Calculated properties

According to r²SCAN+rVV10, the reaction O-H* + SiMe2(NMe2)2 → O-SiMe(NMe2)2* + CH4 (first ligand exchange) on a-SiO2 with 4.1 OH/nm² (A = 1.45 nm² per surface cell) (remark: one patch of a glass that a learned potential made) has a d_Si-O (new bond, final state) of 1.64 angstrom.